Ba2CdO6W (R3, #146)
functional: a calculation of effective masses (r²SCAN on HSE06's structure, without spin-orbit coupling)
⟨m_h*⟩ (r²SCAN): 6.13 m₀
m*_DOS,e: 1.71 m₀
m*_e along the lightest axis: 0.88 m₀
heaviest principal electron mass: 11.98 m₀
energy separation to the next conduction band at the CBM: 1.03 eV
valence-band DOS effective mass: 17.19 m₀

O8TaYZr2 (P2/c, #13)
functional: a calculation of effective masses (r²SCAN on HSE06's structure, without spin-orbit coupling)
⟨m_h*⟩ (r²SCAN): 1.51 m₀
m*_DOS,e: 2.17 m₀
m*_e along the lightest axis: 1.15 m₀
heaviest principal electron mass: 3.30 m₀
energy separation to the next conduction band at the CBM: 0.43 eV
valence-band DOS effective mass: 2.44 m₀

thallium tetrathiophosphate (Tl3PS4) (I-43m, #217)
functional: a calculation of effective masses (r²SCAN on HSE06's structure, without spin-orbit coupling)
⟨m_h*⟩ (r²SCAN): 1.98 m₀
m*_DOS,e: 5.60 m₀
m*_e along the lightest axis: 0.97 m₀
heaviest principal electron mass: 0.97 m₀
energy separation to the next conduction band at the CBM: 0.32 eV
valence-band DOS effective mass: 4.37 m₀

AgLi2NaSe2 (Ibam, #72)
functional: a calculation of effective masses (r²SCAN on HSE06's structure, without spin-orbit coupling)
⟨m_h*⟩ (r²SCAN): 0.93 m₀
m*_DOS,e: 0.42 m₀
m*_e along the lightest axis: 0.35 m₀
heaviest principal electron mass: 0.49 m₀
energy separation to the next conduction band at the CBM: 0.41 eV
valence-band DOS effective mass: 1.26 m₀